1. LaPSeY (R3m): r2SCAN+rVV10 La 5d orbital occupancy per atom 2.1, La 4f orbital occupancy per atom 0.2, barycentre of the filled part of the La 4f band referenced to the Fermi energy -2.51 eV, Y 4d orbital occupancy per atom 2.0, P 3p orbital occupancy per atom 3.9, barycentre of the filled part of the P 3p band referenced to the Fermi energy -2.95 eV
2. Sr2PdSi3 (Fmmm): r2SCAN Pd 4d orbital occupancy per atom 9.4, barycentre of the filled part of the Pd 4d band referenced to the Fermi energy -3.17 eV, Si 3p orbital occupancy per atom 3.3, barycentre of the filled part of the Si 3p band referenced to the Fermi energy -2.61 eV
3. C12H8Cl2N2O2Os (Pc): r2SCAN+rVV10 C 2p orbital occupancy per atom 2.5, centroid of the occupied C 2p PDOS (E<sub>VBM</sub> = 0) -5.44 eV, O 2p orbital occupancy per atom 4.4, centroid of the occupied O 2p PDOS (E<sub>VBM</sub> = 0) -6.30 eV, Cl 3p orbital occupancy per atom 5.5, centroid of the occupied Cl 3p PDOS (E<sub>VBM</sub> = 0) -2.00 eV
4. Y2Ni4ZnP3 (P-4m2): r2SCAN P 3p orbital occupancy per atom 3.9, barycentre of the filled part of the P 3p band referenced to the Fermi energy -4.67 eV
5. PtRhTiZn (F-43m): r2SCAN Ti 3d orbital occupancy per atom 2.8, barycentre of the filled part of the Ti 3d band referenced to the Fermi energy -3.08 eV, Rh 4d orbital occupancy per atom 8.5, barycentre of the filled part of the Rh 4d band referenced to the Fermi energy -3.05 eV, Pt 5d orbital occupancy per atom 9.0, barycentre of the filled part of the Pt 5d band referenced to the Fermi energy -4.39 eV
6. FO<sub>3</sub>RbU (P2<sub>1</sub>/m): r2SCAN Rb 4p orbital occupancy per atom 6.0, centroid of the occupied Rb 4p PDOS (E<sub>VBM</sub> = 0) -8.77 eV, U 6d orbital occupancy per atom 1.6, centroid of the occupied U 6d PDOS (E<sub>VBM</sub> = 0) -3.36 eV, U 5f orbital occupancy per atom 2.5, centroid of the occupied U 5f PDOS (E<sub>VBM</sub> = 0) -1.81 eV
7. Cu<sub>2</sub>SnZr<sub>2</sub> (Cmmm): r2SCAN Zr 4d orbital occupancy per atom 3.2, barycentre of the filled part of the Zr 4d band referenced to the Fermi energy -2.04 eV, Cu 3d orbital occupancy per atom 9.6, barycentre of the filled part of the Cu 3d band referenced to the Fermi energy -3.52 eV, Sn 5s orbital occupancy per atom 1.4, barycentre of the filled part of the Sn 5s band referenced to the Fermi energy -8.02 eV
8. Ag<sub>3</sub>SnSr<sub>2</sub>Zn<sub>4</sub> (P-4m2): r2SCAN Ag 4d orbital occupancy per atom 9.9, barycentre of the filled part of the Ag 4d band referenced to the Fermi energy -5.18 eV, Zn 3d orbital occupancy per atom 10, barycentre of the filled part of the Zn 3d band referenced to the Fermi energy -7.52 eV, Sn 5s orbital occupancy per atom 1.7, barycentre of the filled part of the Sn 5s band referenced to the Fermi energy -7.44 eV
9. Br<sub>2</sub>O<sub>2</sub>Pb<sub>2</sub>Zn (C2/m): r2SCAN+rVV10 Pb 6s orbital occupancy per atom 1.8, centroid of the occupied Pb 6s PDOS (E<sub>VBM</sub> = 0) -6.05 eV, Pb 6p orbital occupancy per atom 1.1, centroid of the occupied Pb 6p PDOS (E<sub>VBM</sub> = 0) -2.93 eV, Zn 3d orbital occupancy per atom 9.9, centroid of the occupied Zn 3d PDOS (E<sub>VBM</sub> = 0) -5.76 eV
10. NaSc3Cl8 (R-3m): r2SCAN+rVV10 Sc 3d orbital occupancy per atom 1.5, barycentre of the filled part of the Sc 3d band referenced to the Fermi energy -3.98 eV, Cl 3p orbital occupancy per atom 5.5, barycentre of the filled part of the Cl 3p band referenced to the Fermi energy -5.95 eV
11. FeGaY<sub>4</sub> (P-1): r2SCAN Ga 4p orbital occupancy per atom 2.6, barycentre of the filled part of the Ga 4p band referenced to the Fermi energy -1.56 eV
12. BiCaO<sub>6</sub>Ru (P-31c): r2SCAN Bi 6s orbital occupancy per atom 1.1, centroid of the occupied Bi 6s PDOS (E<sub>VBM</sub> = 0) -9.02 eV, Bi 6p orbital occupancy per atom 1.1, centroid of the occupied Bi 6p PDOS (E<sub>VBM</sub> = 0) -4.50 eV, Ru 4d orbital occupancy per atom 5.5, centroid of the occupied Ru 4d PDOS (E<sub>VBM</sub> = 0) -4.12 eV
13. ErYO2(OH)2 (Pm): r2SCAN H 1s orbital occupancy per atom 0.3, centroid of the occupied H 1s PDOS (E<sub>VBM</sub> = 0) -5.87 eV
14. Sc2HfZr4 (R3m): r2SCAN Sc 3d orbital occupancy per atom 1.8, barycentre of the filled part of the Sc 3d band referenced to the Fermi energy -0.95 eV, Hf 5d orbital occupancy per atom 3.0, barycentre of the filled part of the Hf 5d band referenced to the Fermi energy -1.62 eV, Zr 4d orbital occupancy per atom 3.1, barycentre of the filled part of the Zr 4d band referenced to the Fermi energy -1.33 eV
15. Ba<sub>2</sub>Br<sub>6</sub>V (P2<sub>1</sub>/c): r2SCAN+U+rVV10 Ba 5p orbital occupancy per atom 6.0, centroid of the occupied Ba 5p PDOS (E<sub>VBM</sub> = 0) -12.63 eV, V 3d orbital occupancy per atom 3.7, centroid of the occupied V 3d PDOS (E<sub>VBM</sub> = 0) -0.74 eV, Br 4p orbital occupancy per atom 5.7, centroid of the occupied Br 4p PDOS (E<sub>VBM</sub> = 0) -2.74 eV
16. Bi<sub>2</sub>S<sub>6</sub>Sn<sub>3</sub> (C2/m): r2SCAN+rVV10 S 3p orbital occupancy per atom 4.6, centroid of the occupied S 3p PDOS (E<sub>VBM</sub> = 0) -3.42 eV
17. Zn3(TeO3)2Cl2 (C2/m): r2SCAN+rVV10 Zn 3d orbital occupancy per atom 9.9, centroid of the occupied Zn 3d PDOS (E<sub>VBM</sub> = 0) -4.77 eV, Te 5s orbital occupancy per atom 1.3, centroid of the occupied Te 5s PDOS (E<sub>VBM</sub> = 0) -8.74 eV, Te 5p orbital occupancy per atom 1.9, centroid of the occupied Te 5p PDOS (E<sub>VBM</sub> = 0) -4.54 eV
18. MgSSc<sub>2</sub> (R-3m): r2SCAN Sc 3d orbital occupancy per atom 2.1, barycentre of the filled part of the Sc 3d band referenced to the Fermi energy -1.94 eV, S 3p orbital occupancy per atom 4.7, barycentre of the filled part of the S 3p band referenced to the Fermi energy -5.45 eV
19. high-temperature cubic Ni<sub>3</sub>Sn: r2SCAN Ni 3d orbital occupancy per atom 9.0, barycentre of the filled part of the Ni 3d band referenced to the Fermi energy -1.72 eV, Sn 5s orbital occupancy per atom 1.4, barycentre of the filled part of the Sn 5s band referenced to the Fermi energy -8.85 eV, Sn 5p orbital occupancy per atom 3.1, barycentre of the filled part of the Sn 5p band referenced to the Fermi energy -4.42 eV
20. Mn<sub>2</sub>P<sub>3</sub> (C2/m): r2SCAN Mn 3d orbital occupancy per atom 5.9, barycentre of the filled part of the Mn 3d band referenced to the Fermi energy -2.91 eV, P 3p orbital occupancy per atom 3.6, barycentre of the filled part of the P 3p band referenced to the Fermi energy -4.28 eV
21. Ni2AuZn3 (P4/mmm): r2SCAN Ni 3d orbital occupancy per atom 9.1, barycentre of the filled part of the Ni 3d band referenced to the Fermi energy -1.88 eV, Au 5d orbital occupancy per atom 9.8, barycentre of the filled part of the Au 5d band referenced to the Fermi energy -5.23 eV, Zn 3d orbital occupancy per atom 10, barycentre of the filled part of the Zn 3d band referenced to the Fermi energy -7.60 eV
22. ReTc (P-6m2): r2SCAN Re 5d orbital occupancy per atom 5.9, barycentre of the filled part of the Re 5d band referenced to the Fermi energy -2.98 eV, Tc 4d orbital occupancy per atom 6.1, barycentre of the filled part of the Tc 4d band referenced to the Fermi energy -2.64 eV
23. Ba<sub>4</sub>GaSn<sub>3</sub> (Pmm2): r2SCAN Sn 5s orbital occupancy per atom 1.6, barycentre of the filled part of the Sn 5s band referenced to the Fermi energy -7.00 eV, Sn 5p orbital occupancy per atom 3.6, barycentre of the filled part of the Sn 5p band referenced to the Fermi energy -1.71 eV
24. BaGaB<sub>4</sub>O<sub>8</sub>(OH)·H<sub>2</sub>O (C2/c): r2SCAN H 1s orbital occupancy per atom 0.4, centroid of the occupied H 1s PDOS (E<sub>VBM</sub> = 0) -6.15 eV, B 2p orbital occupancy per atom 1.1, centroid of the occupied B 2p PDOS (E<sub>VBM</sub> = 0) -4.55 eV, O 2p orbital occupancy per atom 5.0, centroid of the occupied O 2p PDOS (E<sub>VBM</sub> = 0) -2.69 eV
25. ZrTiMoPd (F-43m): r2SCAN Pd 4d orbital occupancy per atom 9.1, barycentre of the filled part of the Pd 4d band referenced to the Fermi energy -4.09 eV
26. IrMo<sub>2</sub>Nb<sub>3</sub> (Cmmm): r2SCAN Nb 4d orbital occupancy per atom 4.1, barycentre of the filled part of the Nb 4d band referenced to the Fermi energy -2.77 eV, Mo 4d orbital occupancy per atom 5.3, barycentre of the filled part of the Mo 4d band referenced to the Fermi energy -2.33 eV, Ir 5d orbital occupancy per atom 7.8, barycentre of the filled part of the Ir 5d band referenced to the Fermi energy -3.77 eV
27. B<sub>2</sub>O<sub>9</sub>P<sub>2</sub>Rb<sub>2</sub> (P-1): r2SCAN O 2p orbital occupancy per atom 5.0, centroid of the occupied O 2p PDOS (E<sub>VBM</sub> = 0) -2.98 eV
28. cuprite Cu<sub>2</sub>O: r2SCAN Cu 3d orbital occupancy per atom 9.6, centroid of the occupied Cu 3d PDOS (E<sub>VBM</sub> = 0) -2.20 eV, O 2p orbital occupancy per atom 5.2, centroid of the occupied O 2p PDOS (E<sub>VBM</sub> = 0) -6.10 eV
29. CH6O8P2Pu (P21/c): r2SCAN+rVV10 Pu 6d orbital occupancy per atom 1.4, centroid of the occupied Pu 6d PDOS (E<sub>VBM</sub> = 0) -4.18 eV, Pu 5f orbital occupancy per atom 4.7, centroid of the occupied Pu 5f PDOS (E<sub>VBM</sub> = 0) -0.93 eV, H 1s orbital occupancy per atom 0.4, centroid of the occupied H 1s PDOS (E<sub>VBM</sub> = 0) -6.26 eV
30. Eu<sub>3</sub>O<sub>6</sub>Ti (Cmc2<sub>1</sub>): r2SCAN Eu 5d orbital occupancy per atom 1.1, barycentre of the filled part of the Eu 5d band referenced to the Fermi energy -4.09 eV, Eu 4f orbital occupancy per atom 6.4, barycentre of the filled part of the Eu 4f band referenced to the Fermi energy -0.93 eV, Ti 3d orbital occupancy per atom 2.1, barycentre of the filled part of the Ti 3d band referenced to the Fermi energy -4.77 eV
31. Fe<sub>2</sub>GdGeP (I4mm): r2SCAN Gd 5d orbital occupancy per atom 2.3, barycentre of the filled part of the Gd 5d band referenced to the Fermi energy -3.18 eV, Gd 4f orbital occupancy per atom 7.1, barycentre of the filled part of the Gd 4f band referenced to the Fermi energy -5.34 eV, Fe 3d orbital occupancy per atom 6.8, barycentre of the filled part of the Fe 3d band referenced to the Fermi energy -2.58 eV
32. Au<sub>2</sub>CuV (P4/mmm): r2SCAN V 3d orbital occupancy per atom 3.9, barycentre of the filled part of the V 3d band referenced to the Fermi energy -1.44 eV, Cu 3d orbital occupancy per atom 9.8, barycentre of the filled part of the Cu 3d band referenced to the Fermi energy -2.50 eV, Au 5d orbital occupancy per atom 9.7, barycentre of the filled part of the Au 5d band referenced to the Fermi energy -5.06 eV